compound, case, functional, result
atomic N on the stepped Mo(321) surface, "the most weakly bound atom of an adsorbed layer of 10.8 N atoms/nm² (6 per cell), with the others left on the surface, most stable site", rev-vdW-DF2, h_N above the clean-surface top atomic plane -0.99 Å; nearest N–Mo separation 1.96 Å; distance from N to its nearest N neighbor in the adlayer 2.77 Å; partial charge on N from Bader analysis -1.34 e
the transition state for diffusion of N into the Al-terminated Al3Ti(110) surface, "the most weakly bound atom of an adsorbed layer of 5.7 N atoms/nm² (4 per cell), with the others left on the surface, between its most stable site on the surface and that up to 2.15 Å deep", rev-vdW-DF2, h_N above the clean-surface top atomic plane -0.33 Å; nearest N–Ti separation 1.85 Å; nearest N–Al separation 1.85 Å; distance from N to its nearest N neighbor in the adlayer 2.97 Å; partial charge on N from Bader analysis -1.92 e
atomic N on the Si/Ti-terminated TiSi(210) surface, "axes b < c < a, the most weakly bound atom of an adsorbed layer of 5.1 N atoms/nm² (5 per cell), with the others left on the surface, most stable site", rev-vdW-DF2, h_N above the clean-surface top atomic plane -0.36 Å; nearest N–Si separation 1.80 Å; nearest N–Ti separation 1.90 Å; distance from N to its nearest N neighbor in the adlayer 2.67 Å; partial charge on N from Bader analysis -1.81 e
saddle point for N diffusing into stepped Rh(211), "most weakly bound N adatom at a coverage of 5.6 atoms/nm² (4 per cell), the rest remaining adsorbed, between its most stable surface site and its most stable subsurface site within 2.15 Å of the surface", rev-vdW-DF2, h_N above the clean-surface top atomic plane -0.03 Å; nearest N–Rh separation 1.82 Å; distance from N to its nearest N neighbor in the adlayer 3.01 Å; partial charge on N from Bader analysis -0.73 e